First-principles data

HSE06 hybrid DFT run on hexagonal GaN, interstitial nitrogen (N_i), charge 0, spin 1/2, about Cs symmetry, nucleus: Ga with 4 N at 1.89 to 1.94 Å, 2.63 Å from the atom with the most spin, mean of 2 alike (remark: the isotropic part lacks core polarization) finished: principal value of A(⁶⁹Ga) closest to zero = 177 MHz, gallium-69 hyperfine parameter along the principal axis of second-strongest coupling = 178 MHz, ⁶⁹Ga A-tensor eigenvalue of largest magnitude = 243 MHz
HSE06 hybrid DFT run on ZnGaInO4 (P2/m), platinum substituting for gallium (PtGa), Ga and Zn ordered in rows, charge 0, spin 1/2, about Cs symmetry, nucleus: Ga with 5 O at 1.91 to 2.02 Å, 3.14 Å from the atom with the most spin (remark: the isotropic part lacks core polarization) finished: principal value of A(⁶⁹Ga) closest to zero = -26.5 MHz, gallium-69 hyperfine parameter along the principal axis of second-strongest coupling = -27.4 MHz, ⁶⁹Ga A-tensor eigenvalue of largest magnitude = -27.6 MHz
HSE06 hybrid DFT run on beta-Ga2O3 (C2/m), Ni on Ga's site, charge -1, spin 1, on the Ga site with 6 O at a mean 2.00 Å, about Cs symmetry, nucleus: Ga with 4 O at 1.80 to 1.88 Å, 3.35 Å from the atom with the most spin, mean of 2 alike (remark: the isotropic part lacks core polarization) finished: principal value of A(⁶⁹Ga) closest to zero = 5.99 MHz, gallium-69 hyperfine parameter along the principal axis of second-strongest coupling = 6.92 MHz, ⁶⁹Ga A-tensor eigenvalue of largest magnitude = 8.31 MHz
HSE06 hybrid DFT run on ZB GaAs, hydrogen–vacancy defect pair (H_i–V_As), charge -1, spin 1/2, about C1 symmetry, nucleus: Ga with 3 As at 2.49 to 2.67 Å, 1 Ga at 2.73 Å and 1 H at 2.77 Å, 3.62 Å from the atom with the most spin (remark: this charge is never the stable one; rough, as it's sensitive to the k-mesh; the isotropic part lacks core polarization) finished: principal value of A(⁶⁹Ga) closest to zero = 285 MHz, gallium-69 hyperfine parameter along the principal axis of second-strongest coupling = 292 MHz, ⁶⁹Ga A-tensor eigenvalue of largest magnitude = 306 MHz
HSE06 hybrid DFT run on bixbyite In2O3 (Ia-3), Ga on In's site next to a vacancy of In, charge 0, spin 1/2, on the In site with 6 O at a mean 2.19 Å and the In site with 6 O at a mean 2.19 Å, about C1 symmetry, nucleus: Ga with 5 O at 1.88 to 2.12 Å, part of the defect, 3.3 Å from the atom with the most spin (remark: the isotropic part lacks core polarization) finished: principal value of A(⁶⁹Ga) closest to zero = -0.93 MHz, gallium-69 hyperfine parameter along the principal axis of second-strongest coupling = -1.82 MHz, ⁶⁹Ga A-tensor eigenvalue of largest magnitude = -1.83 MHz